the product adduct in the gas-phase ligand-exchange reaction of MoF6 with GeH4 to give MoHF5 and GeH3F (total electron spin 0) was studied in ωB97X-D3(BJ), where its r(Ge–F) for the bond made in the reaction equals 1.81 Å and its Mayer bond order of the Ge–F bond formed in the reaction equals 0.67.